formula  space group  case  theory  remark  spin density integrated over the atom's Voronoi cell [electrons]
monoclinic HfO2  P21/c  In on Hf's site next to Si on Hf's site, charge 0, spin 1/2, about C1 symmetry, nucleus: Hf with 7 O at 2.02 to 2.33 Å, 3.54 Å from the atom with the most spin  PBEsol on HSE06 geometries  a lower, rearranged state exists  0.001
4H-silicon carbide  P6<sub>3</sub>mc  Mg–B defect pair (Mg<sub>Si</sub>–B<sub>Si</sub>), 4H polytype, charge +1, spin 1, on the quasi-cubic site of Si and the quasi-cubic site of Si, about C1 symmetry, nucleus: Si with 4 C at 1.85 to 1.88 Å, 1.85 Å from the atom with the most spin  PBEsol on HSE06 geometries  -  0.004